First-principles data

The (10-10) surface of Hf2AlB6 (space group P6/mmm) (18.5 Å film) was studied in optB88-vdW (remark: doubtful: it includes the strain energy of another functional's geometry), where its surface energy equals 3.39 J/m2.

Within hybrid DFT (HSE06), the (100) surface of Rb2NiH4 (space group I4/mmm) (8.8 Å film) is found to have a distance between the film's outermost nuclei of 7.921 Å and a shortest distance between two atoms of 1.519 Å.

Ag₃Fr₃Sb₂ (space group #166) was studied in hybrid DFT (HSE06), where its formation energy equals -0.36 eV/atom.

The Mo_W defect in Cr₂W₂CN₃ (space group #187) (25% Mo) was studied in PBEsol+DMFT, where its largest lasting moment of a d shell in the paramagnet equals 0.311 μB and its largest instantaneous moment of a d shell equals 1.928 μB.

Co₂BaP₂O₈ (space group #148) was studied in PBEsol+DMFT, where its largest lasting moment of a d shell in the paramagnet equals 2.869 μB and its largest instantaneous moment of a d shell equals 2.892 μB.

Within DFT (PBEsol), ZrCo2As2 (space group P4/nmm) is found to have a formation energy of -0.63 eV/atom.

Within PBEsol+DMFT, TiCoCuSe₄ (space group #74) is found to have a largest lasting moment of a d shell in the paramagnet of 0.166 μB, a largest instantaneous moment of a d shell of 1.462 μB and a mass enhancement of the quasiparticles of 1.239.

Ga₂Zr₅HfO₂ (space group #38) was studied in hybrid DFT (HSE06), where its density of states within about 0.4 eV of the Fermi level equals 0.409 states/eV per atom and its energy of mixing from Zr3GaO and Hf3GaO in the Cmcm structure equals -1.594 meV/atom.

a Pd₄MoW(101) slab (space group #123) (10.6 Å film) was studied in DFT (r2SCAN), where its work function equals 4.53 eV.

Within PET-OMat-S (machine-learned potential), Zn substituting for Ge (4-fold site) in Sc2Ni4GaGe3 (space group P-4m2) (1 in 12) is found to have a substitution energy of 0.50 eV.

Within AM05, a CuScBaTe₃(110) slab (space group #11) (7.6 Å film) is found to have an electron affinity of 2.91 eV.

Bi₄Ga₄CdS (space group #160) was studied in DFT (PBEsol) (remark: without LO-TO splitting), where its highest zone-center phonon frequency equals 302 cm-1.

Within rMS-RPBEl, the Sn_Pt defect in orthorhombic PtSi (space group #62) (1 in 16) is found to have a density of states within about 0.4 eV of the Fermi level of 0.294 states/eV per atom.

Within DFT (PBEsol), the W_Ni defect in Cu3Au-type Ni₃Mn (1 in 24) (remark: doubtful) is found to have a net spin moment of the cell of 34.47 μB.

Within optB88-vdW, a freestanding sheet of RhInF₆ (space group #12) (3 layers) is found to have a computed smallest direct gap of 1.667 eV.

Within HSE06+D3, a freestanding sheet of HgPF₆Br (space group #1) (1 layer) is found to have a computed smallest direct gap of 3.852 eV.

Within DFT (r2SCAN), the Ni_Co defect (next to 9 Co and 3 Rh) in AgCo₂Rh (space group #156) (1 in 18) is found to have a spin polarisation near the Fermi level of -47.19 %, a net spin moment of the cell of 39.26 μB and a largest spin moment on one atom of 2.135 μB.

Within DFT (r2SCAN), a Pd₇MgSb₂As₂(100) slab (space group #12) (8.1 Å film) is found to have a density of states within about 0.2 eV of the Fermi level of 0.364 states/eV per atom.

Within DFT (PBEsol), a HfTiCrN₃(112̄0) slab (space group #156) (9.2 Å film) (remark: not the ground state) is found to have a work function of 3.44 eV.

Within DFT (r2SCAN), a NaFrH₂(100) slab (space group #129) (9.0 Å film) is found to have a surface energy of 0.23 J/m2.

Within MS-PBEl, HfPt2S2Se4 (space group C2/m) (remark: doubtful: it includes the strain energy of another functional's geometry) is found to have a formation energy of -0.70 eV/atom.

Cu₂Ni₇ (space group #162) was studied in hybrid DFT (HSE06) (remark: doubtful: it includes the strain energy of another functional's geometry), where its formation energy equals 0.03 eV/atom.

Within DFT (r2SCAN), In₄Ni₂MgCa (space group #38) is found to have a lattice constant a of 7.539 Å, a lattice constant b of 4.255 Å and a lattice constant c of 10.06 Å.

Within hybrid DFT (HSE06), Ti4Au4AlTl3 (space group P-43m) is found to have a shear modulus (Hill average) of 42.85 GPa, a Young's modulus (Hill average) of 114.8 GPa, an energy of mixing from TiAuAl and TiAuTl in the F-43m structure of -6.293 meV/atom, a Poisson's ratio (Hill average) of 0.340, a longitudinal speed of sound in a polycrystal of 4.013 km/s and a transverse speed of sound in a polycrystal of 1.978 km/s.

an Al₅Ni₂Rh₂Ir(112̄0) slab (space group #160) (8.3 Å film) was studied in DFT-LDA (remark: doubtful: it includes the strain energy of another functional's geometry), where its surface energy equals 2.12 J/m2.

Within DFT-LDA, a neutral Si vacancy (site 4 of 4) in NbSi4C5 (space group P3m1) (70-atom cell) is found to have a density of states within about 0.4 eV of the Fermi level of 0.302 states/eV per atom.

a wolframite-type WFeO₄(001) slab (9.8 Å film) was studied in BEEF-vdW (remark: doubtful: it includes the strain energy of another functional's geometry), where its surface energy equals 0.85 J/m2.

Within r2SCAN+D4, Mg₂BeTe₂Se (space group #8) is found to have a hole mass (harmonic mean over directions) of 0.506 m_e.

Within optB86b-vdW, Al₃Au₈ (space group #167) is found to have a density of states within about 0.4 eV of the Fermi level of 0.202 states/eV per atom.

Ca substituting for Mg in MgVO2 (space group I41/amd) (1 in 8) was studied in DFT (PBEsol) (remark: doubtful), where its net spin moment of the cell equals 0.125 μB and its largest spin moment on one atom equals 2.076 μB.

Within DFT (PBEsol), a neutral Li interstitial in RbMnI3 (space group P-1) (30-atom cell) (remark: doubtful) is found to have a net spin moment of the cell of 0.483 μB and a largest spin moment on one atom of 4.208 μB.

The neutral Al_Co defect (site 1 of 2) in AlNiCo₂ (space group #119) (32-atom cell) was studied in DFT (PBEsol), where its density of states within about 0.4 eV of the Fermi level equals 1.037 states/eV per atom, its spin polarisation near the Fermi level equals -48.35 %, its net spin moment of the cell equals 18.39 μB and its largest spin moment on one atom equals 1.353 μB.